Simulation summary

With r²SCAN, we obtain for Ti3NiZn2 (P4mm) a plasma frequency of 2.27 eV, a root-mean-square Fermi velocity of 2.30 ×10⁵ m/s, a ρ0λ product of 23.5 ×10⁻¹⁶ Ω m², a plasma frequency along the direction where it is lowest of 1.08 eV, a maximum plasma frequency of 2.67 eV and a ρλ product along the best axis of 17.3 ×10⁻¹⁶ Ω m².
With r²SCAN, we obtain for CsAsO3 (P21/c) an electron effective mass mn* (density of states) of 0.58 m_e, a conduction-band effective DOS at 300 K of 1.1e+19 cm⁻³, an energy distance from the lowest conduction band to the next of 0.48 eV, an effective mass of holes of 25 m_e, a m*_DOS,h of 17 m_e and an effective density of states for holes at T = 300 K of 1.8e+21 cm⁻³.
Calculations on Mg2CuIn3 (Cmcm) with r²SCAN yield a CIELAB lightness L* of 92, a redness (a*) of 0.00, a CIE b* of 1 and a C* (CIELAB color) of 1.
Calculations on α-Ti (P63/mmc) with r²SCAN yield a 3d-projected electron count per Ti site in the occupied bands of 2.9 and a Ti 3d-band center vs. EF (occupied states) of -1.42 eV.
With r²SCAN, we obtain for MgPt2Zn2 (P4/mbm) a formation energy per atom of -0.6 eV per atom.
Calculations on GeAsTe3 (P-31m) with r2SCAN+rVV10 yield a bandgap pressure coefficient αP of -61.5 meV/GPa, a calculated volume deformation potential of the band gap aV of 1.49 eV, a calculated volume deformation potential of the minimum direct band gap of 3.32 eV and a K of 24.2 GPa.
With r²SCAN, we obtain for ScMg2Pd2 (C2/m) a plasma frequency of 4.64 eV, a root-mean-square Fermi velocity of 6.38 ×10⁵ m/s, a ρ0λ product of 15.6 ×10⁻¹⁶ Ω m², a plasma frequency along the direction where it is lowest of 3.70 eV, a maximum plasma frequency of 5.20 eV and a ρλ product along the best axis of 13.1 ×10⁻¹⁶ Ω m².
With r²SCAN, we obtain for CoRh3Pt2 (C2/m) a cobalt 3d density of states at the Fermi energy per eV per cobalt atom of 1.25, a rhodium 4d density of states at the Fermi energy per eV per rhodium atom of 1.30 and a platinum 5d density of states at the Fermi energy per eV per platinum atom of 0.72.
With r²SCAN, we obtain for ZrCu4Al (P6/mmm) an electronic density of states at the Fermi level N(EF) of 0.62 per eV per atom.
With r²SCAN, we obtain for Y2NiB10 (Pbam) a stiffness coefficient c11 of 349 GPa, a stiffness coefficient c12 of 163 GPa, a stiffness coefficient c13 of 55.1 GPa, a stiffness coefficient c22 of 366 GPa, a stiffness coefficient c23 of 46.5 GPa and a stiffness coefficient c33 of 493 GPa.
Calculations on Hf10Si7 (P-31m) with r²SCAN yield a minimum Hf–Si interatomic distance of 2.56 Å and a minimum Hf–Hf interatomic distance of 2.79 Å.
Calculations on C16H10N4O8Zn2 (P21/c) with r2SCAN+rVV10 yield a formation energy per atom of -0.5 eV per atom.
Calculations on Y6GeAs5 (C2/m) with r²SCAN yield a stiffness coefficient c44 of 61.3 GPa, a stiffness coefficient c55 of 60.4 GPa, a stiffness coefficient c66 of 47.9 GPa, a stiffness coefficient c15 of -20.6 GPa, a stiffness coefficient c25 of 21.6 GPa and a stiffness coefficient c35 of -1.0 GPa.
With r²SCAN, we obtain for SrMgAu5 (I-4m2) a magnitude of the Mg quadrupole coupling constant of 6.02 MHz and a highest-frequency Mg NQR line of 1.80 MHz.
With r²SCAN, we obtain for LaHf2Sn (Cmcm) a modulus of rigidity (G) of 43.4 GPa, a modulus of elasticity of 109 GPa, a Poisson coefficient of 0.26, a density ρ of 9.30 g/cm³, a K of 74.1 GPa and an elastic anisotropy index Aᵁ of 0.70.
Calculations on BaPdBi (P-6m2) with r2SCAN+rVV10 yield a stiffness coefficient c11 of 90.9 GPa, a stiffness coefficient c12 of 65.0 GPa, a stiffness coefficient c13 of 32.1 GPa, a stiffness coefficient c33 of 54.3 GPa and a stiffness coefficient c44 of 20.9 GPa.
Calculations on Sc6Pb5 (Ibam) with r²SCAN yield an ε2 at 3 eV excluding the intraband (Drude) term of 14 and an ε2 at 5 eV excluding the intraband (Drude) term of 10.
Calculations on BaCa2Al (P4mm) with r²SCAN yield a real dielectric function ε1(633 nm) of -8.3 and an imaginary part of the dielectric constant at a wavelength of 633 nm of 7.3.
Calculations on Co8Si (I4/mmm) with r²SCAN yield an ε2 at 0.5 eV excluding the intraband (Drude) term of 107, an ε2 at 0.75 eV excluding the intraband (Drude) term of 60, an ε2 at 1 eV excluding the intraband (Drude) term of 45, an ε2 at 1.25 eV excluding the intraband (Drude) term of 32, an ε2 at 1.5 eV excluding the intraband (Drude) term of 28 and an ε2 at 2 eV excluding the intraband (Drude) term of 24.
With r2SCAN + SOC, we obtain for Ti3Mn2Co (P4/mmm) a spin contribution to the magnetization of 0.09 T.
Calculations on Li2EuGeO2S2 (C2) with r²SCAN yield a formation energy per atom of -1.9 eV per atom.
Calculations on Ni2Pd4Cu3 (C2/m) with r²SCAN yield a minimum Ni–Pd interatomic distance of 2.53 Å, a minimum Pd–Cu interatomic distance of 2.56 Å and a minimum Ni–Cu interatomic distance of 2.57 Å.
Calculations on ZrFeBC (P4/nmm) with r²SCAN yield an ε2 at 0.5 eV excluding the intraband (Drude) term of 33, an ε2 at 0.75 eV excluding the intraband (Drude) term of 41, an ε2 at 1 eV excluding the intraband (Drude) term of 49, an ε2 at 1.25 eV excluding the intraband (Drude) term of 45, an ε2 at 1.5 eV excluding the intraband (Drude) term of 28 and an ε2 at 2 eV excluding the intraband (Drude) term of 23.
Calculations on AgBiGeTe3 (Imm2) with r2SCAN+rVV10 yield a ⟨q_Bader⟩(Ag) of 0.23 e, a ⟨q_Bader⟩(Bi) of 0.75 e, a ⟨q_Bader⟩(Ge) of 0.45 e and a ⟨q_Bader⟩(Te) of -0.47 e.